Simulation summary

Compound  Symmetry  System  Functional  Remark  Result
monoclinic HfO2  P21/c  Ti on Hf's site next to Zr on Hf's site, charge -2, spin 1, about C1 symmetry, nucleus: O with 3 Hf at 2.09 to 2.21 Å and 1 Ti at 2.26 Å, 2.26 Å from the atom with the most spin  r2SCAN on HSE06 geometries  in a test radical the isotropic part was over 25% off the all-electron value  isotropic ¹⁷O hyperfine constant A_iso -0.47 MHz; ¹⁷O dipolar hyperfine coupling T (A∥ = a_iso + 2T) -1.31 MHz
alpha-Al2O3  R-3c  Ca on Al's site next to La on Al's site, charge 0, spin 1/2, about C1 symmetry, nucleus: O with 2 Al at 1.87 to 1.92 Å, 1 O at 2.14 Å, 1 La at 2.18 Å and 1 Ca at 2.24 Å, 2.14 Å from the atom with the most spin  HSE06  -  isotropic ¹⁷O hyperfine constant A_iso -72.8 MHz; ¹⁷O dipolar hyperfine coupling T (A∥ = a_iso + 2T) -69.6 MHz; ¹⁷O quadrupole coupling constant -6.91 MHz; asymmetry of the EFG tensor 0.77; local spin population from Voronoi analysis 0.412 electrons; s-orbital spin population in the atom's PAW sphere 0.012 electrons